Simulation summary

Compound & System & Functional & Remark & Result \\
\hline
(110)-oriented silicon in which every top surface atom carries one H atom & etch step (*Si)(*SiH)2SiH + HF(g) → (*Si)(*SiH)SiHF + *SiH2 (HF breaking the Si-Si chain bond), 1.25 nm² cell & rev-vdW-DF2//r2SCAN+rVV10 & r2SCAN+rVV10 missed its lab check on barriers & intrinsic activation barrier (referenced to the adsorbed reactants) 1.79 eV; barrier height relative to the separated reactants 1.65 eV; reverse activation energy 1.79 eV \\
α-cristobalite SiO2(101) with 4.9 single Si-OH groups per nm² & etch step (*O)3SiF + HCl(g) → (*O)2SiClF + *OH (HCl breaking the Si-O back bond), 1.63 nm² cell & rev-vdW-DF2//r2SCAN+rVV10 & r2SCAN+rVV10 missed its lab check on barriers & ΔE‡ relative to the adsorbed state 1.55 eV; TS energy relative to separated reactants 1.09 eV; reverse activation energy 0.22 eV \\
otherwise H-covered Si(001)-2×1, with its top three layers of Ge & reaction Cl* + H* → HCl(g) (recombinative desorption) at the two atoms of one dimer (Ge-Cl and Ge-H), 2.36 nm² cell & HSE06-D3(BJ)//r2SCAN+rVV10 & r2SCAN+rVV10 missed its lab check on barriers & barrier height 1.81 eV; reverse activation barrier measured from the adsorbed final state 0.07 eV; max(Ej − Ei) over all states i and later states j of the reaction path, including the desorbed state 2.08 eV \\